Compound	Space group	System	Theory	Remark	Result
monoclinic zirconium oxide	P2₁/c	C substituting for O, O site, CN = 3 (Zr), d_avg = 2.09 Å, M = 0 μB (q = +6), 1 μB (q = +5)	r2SCAN	it has rearranged away from the named sites; one charge is never the lowest (negative U); an unsure charge correction; the host also self-traps holes; such energies were too low in their lab check	vertical emission energy for radiative hole capture at charge state +5 0.19 eV
monoclinic InGaZnO₄ (indium gallium zinc oxide)	P2/m	Ga vacancy complexed with Al substituting for Zn, ordered cations, spin moment of 1 μB in the +1 charge state and 0 μB in the 0 charge state	DD-r2SCAN	one charge is never the lowest (negative U); such values missed their lab check	vertical transition energy for radiative electron capture, initial charge state +1 0.26 eV; vertical photoionization energy for electron emission from charge state 0 3.37 eV; vertical emission energy for radiative hole capture at charge state 0 0.72 eV; vertical photoionization energy for hole emission from charge state +1 3.82 eV
rock-salt magnesium monoxide	-	C substituting for O, spin magnetic moments of 1 and 0 μB in charge states -1 and -2, respectively	r2SCAN	such energies were too low in their lab check	vertical transition energy for radiative electron capture, initial charge state -1 0.34 eV; vertical photoionization energy for electron emission from charge state -2 2.58 eV; vertical emission energy for radiative hole capture at charge state -2 3.11 eV; vertical photoionization energy for hole emission from charge state -1 5.35 eV
4H-carborundum	-	vanadium substituting for Si complexed with As substituting for Si, first defect on the hexagonal (h) and second on the cubic (k) Si site, net magnetic moment 1 μB when the charge is +1 and 2 μB when it is 0	DD-r2SCAN	such values missed their lab check	vertical transition energy for radiative electron capture, initial charge state +1 1.52 eV; vertical photoionization energy for electron emission from charge state 0 2.27 eV; vertical emission energy for radiative hole capture at charge state 0 1.23 eV; vertical photoionization energy for hole emission from charge state +1 1.98 eV
hexagonal La2O3	P-3m1	Sb on La's site, net spin 0 μB at charge 0 and 1 μB at charge -1	r2SCAN	one charge is never the lowest (negative U); the host also self-traps holes; such energies were too low in their lab check	vertical emission energy for radiative hole capture at charge state -1 1.96 eV
sapphire (aluminium oxide)	-	As substituting for O, spin magnetic moments of 1 and 0 μB in charge states 0 and -1, respectively	HSE06	such energies were too low in their lab check	vertical transition energy for radiative electron capture, initial charge state 0 2.30 eV; vertical photoionization energy for electron emission from charge state -1 4.63 eV; vertical emission energy for radiative hole capture at charge state -1 3.48 eV; vertical photoionization energy for hole emission from charge state 0 5.82 eV
rutile germanium oxide	P4₂/mnm	Tc substituting for Ge, spin magnetic moments of 1 and 2 μB in charge states +2 and +1, respectively	r2SCAN	such energies were too low in their lab check	vertical transition energy for radiative electron capture, initial charge state +2 1.76 eV; vertical photoionization energy for hole emission from charge state +2 0.74 eV
zinc-blende ZnTe	-	Sc substituting for Zn, spin magnetic moments of 0 and 1 μB in charge states +1 and 0, respectively	HISS	such values missed their lab check	vertical transition energy for radiative electron capture, initial charge state +1 0.74 eV; vertical photoionization energy for electron emission from charge state 0 1.17 eV; vertical emission energy for radiative hole capture at charge state 0 1.46 eV; vertical photoionization energy for hole emission from charge state +1 1.89 eV